HSE06 hybrid DFT gives Ba2Cd4InSi3 (space group P-4m2) a volume per atom of 25.3 Å³ per atom.
GGA-PBEsol gives MnFePd2 (space group I4/mmm) (remark: not the ground state; doubtful: it relaxed to a cell whose proportions differ from the given one's by over 8%) a volume per atom of 13.7 Å³ per atom.
r2SCAN+D3(BJ) gives Sn2PtS4Se2 (space group C2/m) a volume per atom of 22.8 Å³ per atom.
GGA-PBEsol predicts that BeCN2 (space group I-42d) (+1.5% (001) biaxial strain) has a volume per atom of 9.6 Å³ per atom.
r2SCAN meta-GGA gives La3TiO4Cl5 (space group Pnma) (-2% (100) biaxial strain) a volume per atom of 19.1 Å³ per atom.
GGA-PBEsol predicts that Lu2IrCo (space group P4/mmm) (at 5 GPa) has a volume per atom of 17.0 Å³ per atom.
HSE06 hybrid DFT gives TiNbGaC (space group P-6m2) a volume per atom of 13.8 Å³ per atom.
PET-OMat-S (machine-learned potential) predicts that Cr3Au5 (space group Cmmm) (at 2 GPa) (remark: not the ground state) has a volume per atom of 16.9 Å³ per atom.